* TiHf3C3N [R3m], neutral N vacancy, 32-atom cell, from the pure elements: LDA (remark: doubtful: it includes the strain energy of another functional's geometry) energy of formation 4.63 eV
* WGe2 [I4/mmm, No. 139], neutral B interstitial defect (B_{i}), 27-atom supercell, W-rich conditions: PET-OMat-S (machine-learned potential) energy of formation 3.01 eV
* YSc3AlN5 [R3m, No. 160], neutral native N interstitial (N_{i}), 30-atom simulation cell, with respect to the elemental phases: PBE energy of formation 2.69 eV
* YSc2InN4 [P4mm, No. 99], neutral vacant In site (VIn), 32-atom simulation cell, with respect to the elemental phases: PBEsol (remark: doubtful: it includes the strain energy of another functional's geometry) energy of formation 4.28 eV
* Sb3As [R-3m, No. 166], neutral native As interstitial (As_{i}), 32-atom supercell at +1.5% equibiaxial strain parallel to (0001), As-rich growth conditions: optB88-vdW (remark: doubtful: it includes the strain energy of another functional's geometry) energy of formation 1.92 eV
* Ga2AlN3 [P3m1, No. 156], neutral vacant Al site (VAl) (site 2 of 2), 48-atom simulation cell, with respect to the elemental phases: WC (remark: doubtful: it includes the strain energy of another functional's geometry) energy of formation 9.43 eV
* GaInN2 [P3m1], neutral In interstitial, 36-atom cell, from the pure elements: LDA (remark: doubtful: it includes the strain energy of another functional's geometry) energy of formation 6.61 eV
* chalcopyrite LiInTe2, neutral Li-on-In antisite defect (LiIn), 32-atom simulation cell, with respect to the elemental phases: PET-OMat-S+D3(BJ) (machine-learned potential) energy of formation 1.15 eV
* Cd2Mn3O8 [P63mc, No. 186], neutral vacant O site (VO) (next to 1 Cd and 3 Mn), 26-atom simulation cell, with respect to the elemental phases: WC (remark: doubtful: it includes the strain energy of another functional's geometry) energy of formation 4.31 eV
* GaAl5N6 [Cm, No. 8], neutral Ga-on-Al antisite defect (GaAl) (site 1 of 5), 36-atom simulation cell, with respect to the elemental phases: SevenNet-l3i5+D3(BJ) (machine-learned potential) energy of formation 1.91 eV
* ordered ZnSe0.5Te0.5 [R3m, No. 160], neutral Te-on-Se antisite defect (TeSe), 28-atom supercell under +0.5% (0001) biaxial strain ({111} of the parent cubic lattice), pure-element chemical potentials: PBEsol energy of formation 0.43 eV
* Tl3ClBr2 [P-6m2, No. 187], neutral native Tl interstitial (Tl_{i}), biaxial ε_∥ = -2.4%, (0001) plane in the ordered lattice's basis, cell size 24 atoms, μ_i at pure-element values: PBEsol (remark: doubtful: it includes the strain energy of another functional's geometry) energy of formation 0.67 eV
* LaIn3 [Pm-3m, No. 221], neutral vacant La site (VLa), 32-atom supercell, La-rich conditions: PBE energy of formation 2.95 eV
* Ir, neutral monovacancy (VIr), 36-atom simulation cell, with respect to the elemental phases: GFN1-xTB (tight binding) energy of formation -0.11 eV; vs lab value: Ir (Fm-3m): vacancy formation energy = 1.97 eV
* spinel Sn3N4, neutral vacant Sn site (VSn) (4-fold site), 28-atom supercell, Sn-rich conditions: r2SCAN energy of formation 8.14 eV
* Ta2O5 [Cmmm, No. 65], neutral native O interstitial (O_{i}), 28-atom supercell, Ta-rich conditions: PBEsol energy of formation 4.55 eV
* ordered Mg0.5Hg0.5Te [R3m, No. 160], neutral vacant Mg site (VMg), 28-atom simulation cell, with respect to the elemental phases: PBEsol energy of formation 3.35 eV
* ordered Si0.5Ge2.5N4 [Pm, No. 6], neutral vacant Ge site (VGe) (site 4 of 5), 42-atom simulation cell, with respect to the elemental phases: vdW-DF-cx (remark: doubtful: it includes the strain energy of another functional's geometry) energy of formation 8.44 eV
* ordered Ge0.875Si0.125 [R3m, No. 160], neutral vacant Ge site (VGe) (site 2 of 7), 32-atom supercell, Ge-rich conditions: optB88-vdW (remark: doubtful: it includes the strain energy of another functional's geometry) energy of formation 1.64 eV
* NiH [Fm-3m, No. 225], neutral B interstitial defect (B_{i}), 32-atom supercell, H-rich conditions: PBE (remark: doubtful: it includes the strain energy of another functional's geometry) energy of formation 1.52 eV
* TaWMo3P5 [P3m1, No. 156], neutral vacant Mo site (VMo) (site 1 of 3), 30-atom simulation cell, with respect to the elemental phases: r2SCAN (remark: doubtful: it includes the strain energy of another functional's geometry) energy of formation 2.27 eV
* orthorhombic LiTiPO5, neutral vacant O site (VO) (site 1 of 4), 32-atom simulation cell, with respect to the elemental phases: LDA energy of formation 5.02 eV
* lautite (CuAsS), neutral Cu-on-S antisite defect (CuS), 24-atom simulation cell, with respect to the elemental phases: revTPSS (remark: doubtful: it includes the strain energy of another functional's geometry) energy of formation 2.71 eV
* Ga2NAs [P3m1, No. 156], neutral vacant Ga site (VGa) (4-fold site), 36-atom simulation cell, with respect to the elemental phases: PBE (remark: doubtful: it includes the strain energy of another functional's geometry) energy of formation 0.08 eV
* Zr3Ti2Si3 [P63/mcm, No. 193], neutral vacant Zr site (VZr), 32-atom simulation cell, with respect to the elemental phases: PET-OMAD-S (machine-learned potential) energy of formation 3.67 eV
* AgCoO2 [R-3m, No. 166], neutral vacant O site (VO), 28-atom simulation cell, with respect to the elemental phases: r2SCAN (remark: doubtful: it includes the strain energy of another functional's geometry) energy of formation 3.62 eV
* GaAlO3 [Cm], neutral O vacancy (next to 1 Al and 3 Ga), 30-atom cell, from the pure elements: r2SCAN energy of formation 5.37 eV
* W2Mo2SSe7 [P3m1], neutral Mo vacancy (next to 3 S and 3 Se), 36-atom cell, from the pure elements: PBE+D3(BJ) energy of formation 5.71 eV
* PbCdSSe [R3m], neutral Pb vacancy, 28-atom cell, from the pure elements: optB88-vdW (remark: doubtful: it includes the strain energy of another functional's geometry) energy of formation 2.46 eV
* 2H-AlP, neutral F interstitial defect (F_{i}), 36-atom supercell, P-rich conditions: SevenNet-l3i5 (machine-learned potential) energy of formation -2.70 eV
* ordered Hg0.5Zn0.5Te [R3m, No. 160], neutral vacant Te site (VTe) (next to 3 Hg and 1 Zn), 28-atom supercell under +2.4% (0001) biaxial strain ({111} of the parent cubic lattice), pure-element chemical potentials: LDA (remark: doubtful: it includes the strain energy of another functional's geometry) energy of formation 2.30 eV
* OsAl2 [I4/mmm], neutral Al vacancy, under -1.6% of biaxial strain in the (001) plane, 27-atom cell, Os-rich: LAK (remark: doubtful: it includes the strain energy of another functional's geometry) energy of formation 2.61 eV